Computed values

| Compound | Method | Energy of segregation from the bulk [eV] | Change in electron Schottky barrier height [eV] | Dopant-induced volume change ΔV [Å3] |
|---|---|---|---|---|
| Sb substituting for Si in plane 1 (site 1, 1 Ti, 2 Ge and 2 Si neighbors) of the amorphous Ti0.50(Si,Ge)0.50/Si0.5Ge0.5 interface (wide sample 3) | r²SCAN (VASP, relaxed) | -0.54 | -0.0322 | 11.2 |